Computed values

When SnSr2H8 in #12 (+2% (001) biaxial strain, out-of-plane dimension fixed) is calculated with DFT (PBEsol), the energy relative to the unstrained cell is 1.774 meV/atom and the mean in-plane stress, positive in tension is 1.342 GPa.
We ran DFT (r2SCAN) on SnMn3 in #194 (+3.6% shear, axes [0001] and [1-100]) (remark: doubtful) and found that its energy relative to the unstrained cell is 4.048 meV/atom and its shear stress is 2.161 GPa.
We ran PET-OMAD-S (machine-learned potential) on NiCoTi2Si2 in #160 (+3% (0001) biaxial strain, out-of-plane dimension fixed) and found that its energy relative to the unstrained cell is 25.65 meV/atom and its mean in-plane stress, positive in tension is 8.837 GPa.
When strontium zirconium oxide in #63 (+1.8% shear, axes [100] and [001]) is calculated with DFT (r2SCAN), the energy relative to the unstrained cell is 1.243 meV/atom and the shear stress is 1.571 GPa.
When Rb2TeSeS4 in #1 (+1.2% uniaxial deformation along [001]) is calculated with DFT (r2SCAN), the energy relative to the unstrained cell is 0.179 meV/atom and the uniaxial stress, positive in tension is 0.150 GPa.
When wurtzite-stannite HgCu2GeS4 (+2.25% (010) biaxial strain, out-of-plane dimension fixed) is calculated with DFT (PBEsol) (remark: doubtful: two programs disagree under PBEsol), the energy relative to the unstrained cell is 10.29 meV/atom.
When Co2Nb in #194 (-0.8% isotropic strain within the (0001) plane) is calculated with PET-OMat-S (machine-learned potential), the energy relative to the unstrained cell is 2.096 meV/atom and the mean in-plane stress, positive in tension is -3.371 GPa.
When titanium orthosilicate in #88 (+3% uniaxial deformation along [110]) is calculated with DFT (PBEsol), the energy relative to the unstrained cell is 6.142 meV/atom and the uniaxial stress, positive in tension is 7.510 GPa.
When NiPtCoSi3 in #25 (+0.5% isotropic strain within the (100) plane) is calculated with PET-OMat-S (machine-learned potential) (remark: doubtful: it relaxed to a cell whose proportions differ from the given one's by over 8%), the energy relative to the unstrained cell is 0.039 meV/atom and the mean in-plane stress, positive in tension is 0.131 GPa.
We ran CHGNet 0.3.0 (machine-learned potential) on MnFeZrGe2 in I-4m2 (+3% biaxial strain in the (110) plane, other dimensions held) and found that its energy relative to the unstrained cell is 20.56 meV/atom and its mean in-plane stress, positive in tension is 6.249 GPa.
We ran DFT (r2SCAN) on WK4O5 in #79 (+1% isotropic strain within the (110) plane) and found that its energy relative to the unstrained cell is 0.469 meV/atom and its mean in-plane stress, positive in tension is 0.371 GPa.
When Hf2GeSiO8 in #82 (+0.5% isotropic strain within the (001) plane) is calculated with DFT (PBEsol), the energy relative to the unstrained cell is 0.693 meV/atom and the mean in-plane stress, positive in tension is 2.533 GPa.